Calculated properties

Calculations on a Ni2GeSi(100) slab [#4] (t_film = 13.7 Å) with r²SCAN (remark: doubtful: it includes the strain energy of another functional's geometry) yield a specific surface energy of 0.58 J m⁻². With PBE, we obtain for TlGaTe2 [I4/mcm] a computed E_gap of 0.59 eV. Experiment gives it a band gap of 1.2 eV (indirect).